Simulation summary

## Fe2InSe2 in I4/mmm
PET-OMat-S (machine-learned potential) results
elastic stiffness c44: 19.29 GPa
ν_H: 0.189
polycrystalline longitudinal elastic wave velocity v_l: 2.705 km/s
speed of sound (shear waves, polycrystal): 1.675 km/s
Θ_D (elastic): 201.0 K

## PtCu3 in Pmm2, -2% uniaxial strain along [010]
PBEsol results
remark: doubtful
real part of the complex refractive index at 193 nm: 1.260

## Mg2MnSe3 in Imm2, No. 44
PET-OMat-S (machine-learned potential) results
G_H: 13.58 GPa
Hill-averaged Young's modulus: 37.00 GPa
ν_H: 0.362
polycrystalline longitudinal elastic wave velocity v_l: 4.202 km/s
speed of sound (shear waves, polycrystal): 1.953 km/s
Θ_D (elastic): 219.7 K

## CaCuGe2Zn in I-4m2, No. 119
optB88-vdW results
electronic density of states near the Fermi level (within about 0.2 eV): 0.203 states/eV per atom